Computed values

| Formula | Symmetry | Case | Method | Volume [Å³/atom] |
|---|---|---|---|---|
| BaMg2P2 | Fddd | - | r²SCAN | 25 |
| triclinic silver(II) sulfate | P1̄ | under biaxial strain of -3% in the (010) plane | r²SCAN | 13 |
| trigonal Ti₄ZrS₅Se₅ | P3m1 | - | rVV10 | 22 |
| TiIn | P21/m | - | r²SCAN | 19 |
| rhombohedral GeNb₃C₃Sn | R3m | - | r²SCAN | 16 |
| tetragonal MgZnS₂ | P4̄m2 | under biaxial strain of -1% in the (001) plane | PET-OMat-S (machine-learned potential) | 21 |
| orthorhombic Na₂Al₂Po₃Te | Fmm2 | - | r²SCAN+SOC | 31 |
| monoclinic Sr₃Al₂As₄ | C2/c | - | MACE-MPA-0 (machine-learned potential) | 27 |
| monoclinic Al₂B₂As₃P | Pm | - | PET-OMat-S (machine-learned potential) | 18 |
| monoclinic Cu₂Sc₂SO₃ | Cm | - | r²SCAN | 14 |
| tetragonal Ru₂ZnP | P4/mmm | - | r²SCAN | 13 |
| K2PtSeS | C2/c | - | r²SCAN | 26 |